Crystal; Functional; Remark; Y height above the top atomic layer in charge state +1 [Å]; Bader partial charge on the Y atom, cell charge +1 [e]; net magnetic moment from spin at q = -1 [Bohr magnetons]; Y–S bond length to the nearest neighbor (q = -1) [Å]; Y height above the top atomic layer in charge state -1 [Å]; Bader partial charge on the Y atom, cell charge -1 [e]
1T-SnS₂ (monolayer, free-standing), defect: Y adatom; HSE; such sites, shapes and spins missed their lab check; 0.98; 1.88; 0.0; 2.50; 0.91; 1.86